DFT results

According to HSE06-D3(BJ)//r²SCAN+rVV10, the etch step (*O)2SiF(OH) + HF(g) + HF(g) → (*O)2SiF2 + HF(g) + H2O(g) (HF replacing OH, with a second HF as the proton's relay) on hydroxylated (0001) surface of α-quartz SiO<sub>2</sub> with 9.7 geminal Si-OH groups per nm² (1.44 nm² cell) has a calculated band gap of the thin slab before the reaction step, including surface states of 7.45 eV, a highest occupied orbital energy of the initial slab on the absolute vacuum scale of -9.12 eV, a lowest unoccupied orbital energy of the initial slab on the absolute vacuum scale of -1.67 eV, a calculated band gap E<sub>g</sub> of the thin slab after reaction (surface states included, any gas-phase product removed) of 7.41 eV, a highest occupied orbital energy ε<sub>HOMO</sub> of the slab relative to E<sub>vac</sub> (post-step, any volatile product removed) of -9.10 eV and a bottom of the slab's unoccupied states relative to vacuum at the end of the step, with any evolved gas removed of -1.70 eV. According to HSE06-D3(BJ)//r²SCAN+rVV10, the etch step (*Si)GeH3 → *SiH + GeH2(g) (GeH2 leaving; once the site has reacted with 2 H2) on (100) surface of Si<sub>0.5</sub>Ge<sub>0.5</sub> in the 2×1 reconstruction with one H at each end of every dimer (at the Ge that starts bonded to H at 1.53, H at 1.53, H at 1.54 and Si at 2.40 Å, whose 1.53 Å bond breaks, whose 2.40 Å bond breaks, 1.22 nm² cell) (remark: its k-points omit Γ, so the gap may be too wide; one random arrangement of the alloy) has a calculated band gap of the thin slab before the reaction step, including surface states of 2.21 eV, a highest occupied orbital energy of the initial slab on the absolute vacuum scale of -5.32 eV and a lowest unoccupied orbital energy of the initial slab on the absolute vacuum scale of -3.11 eV. According to HSE06-D3(BJ)//r²SCAN+rVV10, the etch step (*Si)(*SiH)2Si(NH2) + HCl(g) → (*Si)(*SiH)SiCl(NH2) + *SiH2 (HCl breaking the Si-Si chain bond) on H-Si(110) surface with each top Si atom singly terminated (1.25 nm² cell) (remark: its k-points omit Γ, so the gap may be too wide) has a calculated band gap of the thin slab before the reaction step, including surface states of 2.50 eV, a highest occupied orbital energy of the initial slab on the absolute vacuum scale of -5.48 eV, a lowest unoccupied orbital energy of the initial slab on the absolute vacuum scale of -2.98 eV, a calculated E<sub>gap</sub> (thin slab, incl. surface states, TS) of 2.46 eV and a calculated gap between the highest occupied and lowest unoccupied levels of the thin slab with adsorbed products, including surface states of 2.37 eV.